Simulation summary

RbCdF₂Br (P4mm) by r2SCAN -> atomic volume 24.4 Å3/atom
Hg2Zn4S5Se (R3m), +2% biaxial strain in the (0001) plane by r2SCAN -> atomic volume 22.7 Å3/atom
InBiS₂ (R3̄m) by PBEsol -> atomic volume 24.8 Å3/atom
Ca₂CdI₂Br₄ (C2/m) by LDA -> atomic volume 31.8 Å3/atom
V4IrAu (P4/mmm) by PBEsol -> atomic volume 13.8 Å3/atom
B₃As₂Sb (Imm2), -1.5% uniaxial strain along [010] by r2SCAN -> atomic volume 14.9 Å3/atom
KAgB₂O₄ (Cm) by PBEsol -> atomic volume 15.1 Å3/atom
K₂Ba₂AsP (P4̄m2) by PBEsol -> atomic volume 36.9 Å3/atom